Q: What does r2SCAN+rVV10 give for Br₂Cl₂GeK₂ [I4/mmm, no. 139]?
A: The Bader partial charge averaged over K sites is 0.88 e, the Bader partial charge averaged over Ge sites is 1.12 e, the Bader partial charge averaged over Br sites is -0.73 e and the Bader partial charge averaged over Cl sites is -0.70 e.

Task: estimate the DFT-r2SCAN result for Ag₉Ga₂Zn [P4/mmm, no. 123].
Answer: Bader partial charge averaged over Ag sites -0.09 e, Bader partial charge averaged over Zn sites 0.33 e and Bader partial charge averaged over Ga sites 0.26 e

Q: What does DFT-r2SCAN give for CaO₁₂Pt₂Sr₇ [R32, no. 155]?
A: The Bader partial charge averaged over Sr sites is 1.58 e, the Bader partial charge averaged over Ca sites is 1.52 e, the Bader partial charge averaged over Pt sites is 1.40 e and the Bader partial charge averaged over O sites is -1.28 e.

Q: What does DFT-r2SCAN give for ClNaO₂Te [P2₁/m, no. 11]?
A: The Bader partial charge averaged over Na sites is 0.89 e, the Bader partial charge averaged over Te sites is 2.36 e, the Bader partial charge averaged over Cl sites is -0.77 e and the Bader partial charge averaged over O sites is -1.24 e.

Task: estimate the DFT-r2SCAN result for MgO₁₂Zr₆ [R-3, no. 148].
Answer: Bader partial charge averaged over Mg sites 1.76 e, Bader partial charge averaged over Zr sites 2.52 e and Bader partial charge averaged over O sites -1.41 e

Q: What does DFT-r2SCAN give for CSc₂Se [P6₃/mmc, no. 194]?
A: The Bader partial charge averaged over Sc sites is 1.75 e, the Bader partial charge averaged over C sites is -2.19 e and the Bader partial charge averaged over Se sites is -1.32 e.

Q: What does DFT-r2SCAN give for NaO₆UV [P2₁/c, no. 14]?
A: The Bader partial charge averaged over Na sites is 0.92 e, the Bader partial charge averaged over U sites is 3.05 e, the Bader partial charge averaged over V sites is 2.28 e and the Bader partial charge averaged over O sites is -1.04 e.

Task: estimate the r2SCAN+rVV10 result for CaGe₂Na₄Se₆ [C2, no. 5].
Answer: Bader partial charge averaged over Na sites 0.86 e, Bader partial charge averaged over Ca sites 1.50 e, Bader partial charge averaged over Ge sites 0.80 e and Bader partial charge averaged over Se sites -1.09 e

Task: estimate the DFT-r2SCAN result for O₃RhSr [Cmcm, no. 63].
Answer: Bader partial charge averaged over Sr sites 1.60 e, Bader partial charge averaged over Rh sites 1.56 e and Bader partial charge averaged over O sites -1.05 e

Task: estimate the r2SCAN+rVV10 result for Rb4PoS [R-3m].
Answer: Bader partial charge averaged over Rb sites 0.76 e, Bader partial charge averaged over Po sites -1.47 e and Bader partial charge averaged over S sites -1.56 e

Q: What does DFT-r2SCAN give for TaNb2Pt3 [Pmma]?
A: The Bader partial charge averaged over Ta sites is 1.30 e, the Bader partial charge averaged over Nb sites is 1.11 e and the Bader partial charge averaged over Pt sites is -1.17 e.

Task: estimate the r2SCAN+rVV10 result for BeCs₂S₄Si [Fddd, no. 70].
Answer: Bader partial charge averaged over Cs sites 0.84 e, Bader partial charge averaged over Be sites 1.68 e, Bader partial charge averaged over Si sites 2.72 e and Bader partial charge averaged over S sites -1.52 e

Q: What does r2SCAN+rVV10 give for thiourea phase I (CH₄N₂S)?
A: The Bader partial charge averaged over C sites is 0.99 e, the Bader partial charge averaged over H sites is 0.47 e, the Bader partial charge averaged over N sites is -1.31 e and the Bader partial charge averaged over S sites is -0.23 e.

Q: What does r2SCAN+rVV10 give for C₁₂H₁₇PS [P1, no. 1]?
A: The Bader partial charge averaged over C sites is -0.16 e, the Bader partial charge averaged over H sites is 0.03 e, the Bader partial charge averaged over P sites is 2.42 e and the Bader partial charge averaged over S sites is -1.07 e.

Q: What does DFT-r2SCAN give for Au₈Bi₃Sn₃ [C2/m, no. 12]?
A: The Bader partial charge averaged over Au sites is -0.52 e, the Bader partial charge averaged over Sn sites is 0.74 e and the Bader partial charge averaged over Bi sites is 0.65 e.

Q: What does DFT-r2SCAN give for AuMg₆Rh₅ [Cmmm, no. 65]?
A: The Bader partial charge averaged over Mg sites is 1.59 e, the Bader partial charge averaged over Rh sites is -1.59 e and the Bader partial charge averaged over Au sites is -1.58 e.

Q: What does DFT-r2SCAN give for P₂Re₄Th [Cmmm, no. 65]?
A: The Bader partial charge averaged over Th sites is 1.84 e, the Bader partial charge averaged over Re sites is -0.01 e and the Bader partial charge averaged over P sites is -0.91 e.

Task: estimate the r2SCAN+rVV10 result for K3Tl2US6 [P-1].
Answer: Bader partial charge averaged over K sites 0.81 e, Bader partial charge averaged over Tl sites 0.72 e, Bader partial charge averaged over U sites 2.19 e and Bader partial charge averaged over S sites -1.01 e

Q: What does DFT-r2SCAN give for KNpN2 [C2/m]?
A: The Bader partial charge averaged over K sites is 0.78 e, the Bader partial charge averaged over Np sites is 2.18 e and the Bader partial charge averaged over N sites is -1.48 e.

Task: estimate the DFT-r2SCAN result for Mg14VZn [P-6m2].
Answer: Bader partial charge averaged over V sites -4.54 e and Bader partial charge averaged over Zn sites -2.42 e

Q: What does r2SCAN+rVV10 give for Ca₂CeCl₈ [C2/m, no. 12]?
A: The Bader partial charge averaged over Ca sites is 1.62 e, the Bader partial charge averaged over Ce sites is 2.23 e and the Bader partial charge averaged over Cl sites is -0.68 e.

Task: estimate the DFT-r2SCAN result for PuRuB4 [Pbam].
Answer: Bader partial charge averaged over Pu sites 1.55 e, Bader partial charge averaged over Ru sites 0.08 e and Bader partial charge averaged over B sites -0.41 e

Q: What does DFT-r2SCAN give for SrAuZn2Al [I4mm]?
A: The Bader partial charge averaged over Sr sites is 1.41 e, the Bader partial charge averaged over Au sites is -1.48 e, the Bader partial charge averaged over Zn sites is -0.36 e and the Bader partial charge averaged over Al sites is 0.78 e.

Task: estimate the DFT-r2SCAN result for Eu2Sn2O7 [Fd-3m].
Answer: Bader partial charge averaged over Eu sites 2.10 e, Bader partial charge averaged over Sn sites 2.58 e and Bader partial charge averaged over O sites -1.34 e

Q: What does r2SCAN+rVV10 give for AgSbSe2 [C2/c]?
A: The Bader partial charge averaged over Ag sites is 0.34 e, the Bader partial charge averaged over Sb sites is 0.96 e and the Bader partial charge averaged over Se sites is -0.65 e.

Task: estimate the r2SCAN+rVV10 result for Ag₅Br₂PTe₄ [Amm2, no. 38].
Answer: Bader partial charge averaged over Ag sites 0.28 e, Bader partial charge averaged over P sites -0.22 e, Bader partial charge averaged over Te sites -0.03 e and Bader partial charge averaged over Br sites -0.54 e

Task: estimate the DFT-r2SCAN result for Bi₃In₁₃ [Amm2, no. 38].
Answer: Bader partial charge averaged over In sites 0.06 e and Bader partial charge averaged over Bi sites -0.25 e

Task: estimate the DFT-r2SCAN result for Sr2AgGa2 [Amm2].
Answer: Bader partial charge averaged over Sr sites 1.31 e, Bader partial charge averaged over Ag sites -0.81 e and Bader partial charge averaged over Ga sites -0.90 e

Task: estimate the r2SCAN+U result for Co₂NiO₂₄P₆Ti₃ [R3, no. 146].
Answer: Bader partial charge averaged over Ni sites 1.47 e, Bader partial charge averaged over Co sites 1.52 e, Bader partial charge averaged over Ti sites 2.48 e, Bader partial charge averaged over P sites 3.90 e and Bader partial charge averaged over O sites -1.47 e

Q: What does DFT-r2SCAN give for Mo₅Nb₃ [Imm2, no. 44]?
A: The Bader partial charge averaged over Nb sites is 0.55 e and the Bader partial charge averaged over Mo sites is -0.33 e.

Q: What does r2SCAN+U give for Ba₂O₅Ti₂ [P4/mmm, no. 123]?
A: The Bader partial charge averaged over Ba sites is 1.46 e, the Bader partial charge averaged over Ti sites is 1.94 e and the Bader partial charge averaged over O sites is -1.36 e.

Q: What does DFT-r2SCAN give for La6C2NSe3 [C2/m]?
A: The Bader partial charge averaged over La sites is 1.67 e, the Bader partial charge averaged over C sites is -2.07 e, the Bader partial charge averaged over N sites is -1.85 e and the Bader partial charge averaged over Se sites is -1.35 e.